Simulation summary

tetragonal Sr2NiN2 (space group #139); r²SCAN; mass-specific isochoric heat capacity at 298 K 0.406 J/g·K